Simulation summary

monoclinic Rh3VAs4 [Pm, monoclinic]; LDA; density of electronic states g(E) within roughly 0.2 eV on either side of the Fermi level: 0.710 states/eV per atom; spin polarisation in the vicinity of the Fermi level: -12.90 %; largest local spin magnetic moment μ_spin: 0.422 μ_B
cubic AuAsF6 [Fm-3m, cubic]; LDA; E_f: -1.68 eV atom⁻¹
tetragonal Zn2PbSe4 [I-4, tetragonal]; MACE-MPA-0 (machine-learned potential) (remark: without LO-TO splitting); highest Γ-point phonon frequency: 195 cm⁻¹
rhombohedral NbW2B6 [R-3m, rhombohedral]; r²SCAN; E_f: -0.30 eV atom⁻¹
PbZnTe2 [I-42d]; optPBE-vdW; directionally averaged hole effective mass (harmonic mean): 0.662 mₑ
tetragonal YPd5Al4 [P4/mmm, tetragonal], -1.5% uniaxial strain along [100]; HSE; computed E_g: 0.00 eV
orthorhombic Sr4TiCoO8 [Cmmm, orthorhombic]; r²SCAN (remark: doubtful: the cell may not be fully relaxed); cell length a: 5.408 angstrom; lattice parameter b: 12.52 angstrom; cell length c: 5.404 angstrom; shortest center-to-vertex distance in the Co coordination polyhedron: 1.879 angstrom; longest center-to-vertex distance in the Co coordination polyhedron: 1.920 angstrom
monoclinic In2Al2SeS3 [C2/m, monoclinic]; PET-OMAD-S (machine-learned potential); E_f: -0.73 eV atom⁻¹
monoclinic FeNb2S6 [Cm, monoclinic], +1.6% uniaxial strain along [010], other dimensions held; rVV10 (remark: doubtful); conduction-band effective mass: 0.55 mₑ
monoclinic ordered In0.5Ga0.5Cl3 [C2, monoclinic]; RS-DDH; computed smallest direct gap: 6.394 eV
hexagonal Hf2VB6 [P6/mmm, hexagonal]; r²SCAN; density of electronic states g(E) within roughly 0.2 eV on either side of the Fermi level: 0.352 states/eV per atom; VRH shear modulus G: 228.0 GPa; VRH Young's modulus: 531.2 GPa; elastic stiffness coefficient c11: 615.5 GPa; elastic stiffness coefficient c12: 79.62 GPa; elastic stiffness coefficient c13: 148.2 GPa
orthorhombic HfZrV6Ge4 [Amm2, orthorhombic]; r²SCAN (remark: doubtful: the average over energy may be far from the value at the Fermi level itself, and can even change the other way); density of electronic states g(E) within roughly 0.4 eV on either side of the Fermi level: 0.481 states/eV per atom
trigonal CsHgSbCl6 [P312, trigonal]; TPSSh; computed smallest direct gap: 3.402 eV
monoclinic In2Zr2Se3S3 [Pm, monoclinic], +2% biaxial strain in the (001) plane; GGA-PBEsol; mean atomic volume: 24.0 Å3/atom
PdAgF4 [C2/m]; HSE; E_f: -1.25 eV atom⁻¹
tetragonal Ti2SiBiTe2 [P-4m2, tetragonal]; rVV10; E_f: -0.23 eV atom⁻¹
tetragonal CsKNa2Mg4Bi4 [I4mm, tetragonal]; PET-OMAD-S (machine-learned potential); mean atomic volume: 33.3 Å3/atom
orthorhombic potassium sodium niobate [Pmm2, orthorhombic]; SCAN; E_f: -2.69 eV atom⁻¹
monoclinic Ba2Ge2AsP3 [C2, monoclinic], +1.6% uniaxial strain along [001]; vdW-DF-C09; ΔE vs. the undeformed cell: 1.490 meV/atom; uniaxial stress (tension positive): 1.149 GPa
Ca3MnN3 [Cmcm]; HSE (remark: not the ground state); net spin moment: 0.29 Bohr magnetons per atom
orthorhombic Cd2Hg2SSe2Te [Amm2, orthorhombic]; HSE; computed smallest direct gap: 0.204 eV
ordered W0.5Mo0.5O3, free-standing 2D crystal, +2% biaxial strain in its plane; SCAN (remark: doubtful); E_vac − E_VBM: 9.24 eV
trigonal YCuS2 [P3m1, trigonal]; HSE; computed smallest direct gap: 3.154 eV; relative energy vs. the C2/m polymorph: 5.95 meV/atom; directionally averaged hole effective mass (harmonic mean): 0.868 mₑ
cubic Ni2GeSe4 [Fd-3m, cubic]; r²SCAN; mean atomic volume: 19.7 Å3/atom
tetragonal DyNb2Al4 [I4/mmm, tetragonal]; MACE-MPA-0 (machine-learned potential); VRH shear modulus G: 63.11 GPa; VRH Young's modulus: 158.7 GPa; elastic stiffness coefficient c11: 165.6 GPa; elastic stiffness coefficient c12: 75.50 GPa; elastic stiffness coefficient c13: 68.79 GPa; elastic stiffness coefficient c33: 231.3 GPa
triclinic Sr2HfZrP4 [P-1, triclinic]; GGA-PBEsol; E_f: -1.09 eV atom⁻¹
cubic Sr2MnNbO6 [Fm-3m, cubic]; r²SCAN; E_f: -3.00 eV atom⁻¹
orthorhombic TaCr2C [Cmmm, orthorhombic]; RPA@r2SCAN (remark: doubtful: it includes the strain energy of another functional's geometry); E_f: -0.16 eV atom⁻¹
tetragonal RbO4Cl [P42/nmc, tetragonal]; PBE0@PBE; computed smallest direct gap: 8.397 eV
monoclinic MgZnPb2P4O16 [C2/m, monoclinic]; SevenNet-0 (machine-learned potential) (remark: without LO-TO splitting); highest Γ-point phonon frequency: 1109 cm⁻¹
OF2 [Pnma], at 6 GPa; HSE06+D3(BJ); computed smallest direct gap: 5.068 eV
orthorhombic ordered Sn0.25Ge0.125Si0.625 [Imm2, orthorhombic]; r²SCAN; energy relative to the Amm2 ordering: 11.97 meV/atom